Computed values

CuAu-I ordered InGaAs$_2$ (space group P$\bar{4}$m2, #115), H in an interstitial position, In and Ga in alternate (001) planes (the real alloy is mostly random), charge +1, atom: Ga with 3 As at 2.41 to 2.43 Å, 2.0 Å from the defect | r2SCAN meta-GGA | Bader charge of Ga (ground state) 0.66 e | change in the Bader charge of Ga (from the perfect crystal) -0.02 e
a free-standing (011) film of 12 cation layers cut from monoclinic (P21/c) HfO2, bare | one-shot HSE06 on r2SCAN+rVV10 orbitals and geometries (remark: this method missed its lab check; the k-mesh can miss a band edge) | ionisation energy (from the bulk band edge, mean of both faces) 7.09 eV
the gas-phase reaction WEt5 → WHEt4 + C2H4 | transition-state theory on ωB97M-V//PBE0-D3(BJ) (remark: not checked against measurements) | log10 of the high-pressure rate constant in s⁻¹ (200 °C) 2.7 | log10 of the high-pressure rate constant in s⁻¹ (300 °C) 4.5 | log10 of the high-pressure rate constant in s⁻¹ (400 °C) 5.8
an antiparallel bilayer of MoSe2 on WSe2 in AbA BaB stacking, sites lettered from the bottom, anions in capitals, strained to a common lattice, doped by two symmetric gates, carriers at 300 K, atoms held fixed, steps are vacuum above minus below, each extrapolated to the plane midway between the outermost atoms | rev-vdW-DF2 (remark: the same calculation in r2SCAN+rVV10 missed its lab check) | electrostatic potential step with 3×10¹³ electrons per cm² -120.8 mV
bare Mo(110) slab, reaction [C6H17N2Si]* + Mo(PhEt)2 → [C6H17N2Si]Mo(PhEt)* + PhEt (Mo(PhEt)2 = bis(ethylbenzene)molybdenum) at a full inhibitor layer of bis(dimethylamino)dimethylsilane (bound by SiMe2(NMe2)2 → SiC6H17N2* + ½ H2; 2.0 per nm²), 1.54 nm² cell | optB88-vdW//r2SCAN+rVV10 (remark: not checked against measurements; a structure isn't fully relaxed; an unconfirmed saddle) | transition-state energy (relative to the separated reactants) 1.46 eV
unmodified cobalt (0001), ordered monolayer of the amine C18H39N (R-NH2 → RNH2*, R = octadecyl), 4.76 molecules per nm², 1 per cell | optB88-vdW on rev-vdW-DF2 geometries (remark: not checked against measurements; noisy by about 0.05 eV) | work function of the uncoated surface 5.25 eV
alpha-quartz SiO$_2$ (space group P3$_2$21, #154), complex formed by the O self-interstitial and a Ge dopant on a Si site, charge -1, spin 1/2, about C1 symmetry, nucleus: Si with 5 O at 1.64 to 1.79 Å, 1.7 Å from the atom with the most spin | PBEsol on HSE06 geometries | net spin on the atom (in its Voronoi cell) -0.010 electrons
amorphous In$_2$O$_3$, In atom (bonded to 5 O; 2.88 Å from the defect) at interstitial H (charge -1; as a hydroxyl; nearest metals In at 2.6 Å, In at 2.6 Å, In at 2.8 Å, In at 2.9 Å and In at 3.0 Å) | r2SCAN meta-GGA (remark: not checked against measurements; a learned potential made the glass; it may ionize in a larger cell; metals trap two of the electrons, and in HSE06 such forms are almost never as stable as charge +1; includes a lasting rearrangement of the glass; without the cell's charged background, about 0.2 eV higher per unit of positive charge; with the core hole its sign may differ) | initial-state In 1s binding-energy shift (relative to its element's mean in the defect-free film) 0.45 eV | initial-state In 1s binding-energy shift (relative to the same atom without the defect) 0.06 eV
gaseous IrH, name: iridium monohydride | PBE0-D3(BJ)//ωB97X-D3(BJ) (remark: the singlet is spin-contaminated, so the true gap is probably about twice this) | electronic energy of the singlet relative to the triplet 0.25 eV
In1 P1 (space group P6$_3$mc, #186), embedded four-layer slab with cubic stacking on (0001), both faces together | PBEsol on r2SCAN geometries | step in an electron's potential energy across the fault (going towards the cation face) -0.041 eV
neutral Mg atom interacting with a neutral Cd atom in vacuum, lowest electronic state found, positive if the Cd end is positive | scalar-relativistic r2SCAN | dipole moment (1.8 Å apart) 0.29 D | dipole moment (2 Å apart) 0.24 D | dipole moment (2.2 Å apart) 0.17 D | dipole moment (2.4 Å apart) 0.09 D | dipole moment (2.6 Å apart) 0.02 D | dipole moment (2.8 Å apart) -0.05 D
gas-phase dissociative electron attachment e⁻ + 4-MeC6H4NH2 → C7H8N⁻ (SMILES Cc1ccc([NH])cc1) + H, parent molecule: 4-methylaniline | CCSD(T)//ωB97X-D3(BJ) (remark: not checked against measurements) | thermochemical threshold energy at 0 K 2.32 eV